Simulation summary

## a 5-layer stack of WS2 in AbA BcB CbC BaB AbA stacking, sites lettered from the bottom, anions in capitals
LDA results
remark: not checked against measurements
interlayer distance between the facing atomic planes of layers 1 and 2 from the bottom: 2.936 Å
interlayer distance between the facing atomic planes of layers 2 and 3 from the bottom: 2.952 Å
interlayer distance between the facing atomic planes of layers 3 and 4 from the bottom: 2.942 Å
interlayer distance between the facing atomic planes of layers 4 and 5 from the bottom: 2.948 Å